DFT results

Ga7P2As2Sb3 in No. 8, V_Sb (q = 0) (site 1 of 3), pure-element reservoirs, 42-atom supercell
functional: DFT-LDA
remark: doubtful: it includes the strain energy of another functional's geometry
E_form: 2.30 eV

Ag2SnSbTe4 in No. 10, V_Sn (q = 0), pure-element reservoirs, 32-atom supercell
functional: GGA-PBEsol
E_form: 1.29 eV

WNi7 in No. 187, V_Ni (q = 0) (site 3 of 3), 24-atom simulation cell, W-rich chemical potentials
functional: r²SCAN
E_form: 1.80 eV

Ta4CoSi in I422, neutral Ta vacancy, 24-atom cell, from the pure elements
functional: HSE
remark: doubtful: it includes the strain energy of another functional's geometry
E_form: 4.16 eV

ScPdZn4 in F-43m, neutral Pd-on-Sc antisite, 24-atom cell, from the pure elements
functional: PET-OMAD-S (machine-learned potential)
E_form: 0.65 eV

TiPt3Se8 in No. 164, F_i (q = 0), pure-element reservoirs, 36-atom supercell
functional: HSE06+D3(BJ)
remark: doubtful: it includes the strain energy of another functional's geometry
E_form: -1.80 eV

MnFe2ZnN in No. 123, V_N (q = 0), pure-element reservoirs, 30-atom supercell
functional: vdW-DF2
remark: doubtful: it includes the strain energy of another functional's geometry
E_form: 0.46 eV

Ca3Sc2HfAs6 in No. 12, V_Sc (q = 0), pure-element reservoirs, 36-atom supercell
functional: PET-MAD-S 1.6 (machine-learned potential)
E_form: 5.01 eV

BiSeBr, neutral Br vacancy in a sheet, 36-atom cell, from the pure elements
functional: r²SCAN
E_form: 2.27 eV

Sc2AuAl3 in No. 166, Al_Sc (q = 0), pure-element reservoirs, 24-atom supercell
functional: r2SCAN+SOC
remark: doubtful: it includes the strain energy of another functional's geometry
E_form: 1.85 eV

Mg2NbIn in No. 123, Mg_In (q = 0), pure-element reservoirs, 32-atom supercell
functional: r²SCAN
E_form: 0.88 eV

InAl3As3Sb in No. 1, V_Al (q = 0) (next to 3 As and 1 Sb), pure-element reservoirs, 32-atom supercell
functional: DFT-LDA
remark: doubtful: it includes the strain energy of another functional's geometry
E_form: 3.62 eV

Sr2Ir4ZnSn3 in No. 115, Ir_Sn (q = 0) (4-fold site), pure-element reservoirs, 30-atom supercell
functional: r²SCAN
E_form: 1.36 eV

Ta3W2Mo in No. 6, V_Ta (q = 0) (next to 4 Mo, 4 Ta and 6 W), pure-element reservoirs, 36-atom supercell
functional: r²SCAN
E_form: 3.86 eV

Si4C in C2/m, neutral C vacancy, 30-atom cell, Si-rich
functional: SCAN+rVV10
remark: doubtful: it includes the strain energy of another functional's geometry
E_form: 1.30 eV

Sc5InN6 in No. 47, V_Sc (q = 0) (site 2 of 3), pure-element reservoirs, 48-atom supercell
functional: r²SCAN
E_form: 10.05 eV

Hf2Zr3C2N3 in No. 8, V_N (q = 0) (site 3 of 3), pure-element reservoirs, 30-atom supercell
functional: r2SCAN+SOC
remark: doubtful: it includes the strain energy of another functional's geometry
E_form: 3.23 eV

GeSi7 in P-4m2, neutral Ge interstitial, 64-atom cell, Ge-rich
functional: HSE
remark: doubtful: it includes the strain energy of another functional's geometry
E_form: 4.75 eV

RuCo6Cu5 in Pm, neutral Cu vacancy (next to 5 Co and 7 Cu), 48-atom cell, from the pure elements
functional: r²SCAN
E_form: 1.23 eV

RbScIn2Cl6 in No. 146, Cl_i (q = 0), pure-element reservoirs, 30-atom supercell
functional: r²SCAN
remark: doubtful: it includes the strain energy of another functional's geometry
E_form: -0.62 eV

SrHf2N3 in No. 71, V_Sr (q = 0), pure-element reservoirs, 30-atom supercell
functional: r2SCAN+SOC
remark: doubtful: it includes the strain energy of another functional's geometry
E_form: 1.36 eV

MgCd2Zn4Te7 in R3m, neutral Mg-on-Zn antisite (site 4 of 4), 42-atom cell, from the pure elements
functional: r2SCAN+D3(BJ)-ATM+SOC
remark: doubtful: it includes the strain energy of another functional's geometry
E_form: -1.08 eV

K2CaSnO4 in No. 10, V_K (q = 0) (site 2 of 2), pure-element reservoirs, 32-atom supercell
functional: r²SCAN
E_form: 3.78 eV

ordered Ga0.25Al0.75As in No. 121, V_Al (q = 0) (site 2 of 2), pure-element reservoirs, 32-atom supercell
functional: MS2
remark: doubtful: it includes the strain energy of another functional's geometry
E_form: 4.37 eV

LiYS2 in No. 141, V_Y (q = 0), pure-element reservoirs, 32-atom supercell
functional: GGA-PBEsol
remark: doubtful
E_form: 9.51 eV

InGa6P5As2 in No. 160, V_Ga (q = 0) (site 1 of 6), pure-element reservoirs, 42-atom supercell
functional: PET-OMat-S (machine-learned potential)
E_form: 4.05 eV

ZrPt6Ag in P4/mmm, neutral Pt-on-Ag antisite, 32-atom cell, from the pure elements
functional: GGA-PBEsol
E_form: 0.01 eV

TiSn3S5Se3 in No. 1, V_Se (q = 0) (site 2 of 3), pure-element reservoirs, 24-atom supercell
functional: optB86b-vdW
remark: doubtful: it includes the strain energy of another functional's geometry
E_form: 1.20 eV

Pb4GeTe5 in C2/m, neutral Te vacancy (site 2 of 3), 30-atom cell, from the pure elements
functional: TM
remark: doubtful: it includes the strain energy of another functional's geometry
E_form: 2.24 eV

Mg4Ta3TiN8 in R-3m, neutral Ta vacancy, 32-atom cell, from the pure elements
functional: SCAN+rVV10
remark: doubtful: it includes the strain energy of another functional's geometry
E_form: 4.19 eV

Ga2Al4P3Sb3 in No. 6, Cu_i (q = 0), pure-element reservoirs, 48-atom supercell
functional: r²SCAN
remark: doubtful
E_form: 1.66 eV

ZrSnS3Se in No. 44, V_Sn (q = 0), pure-element reservoirs, 24-atom supercell
functional: MS2
remark: doubtful: it includes the strain energy of another functional's geometry
E_form: 3.15 eV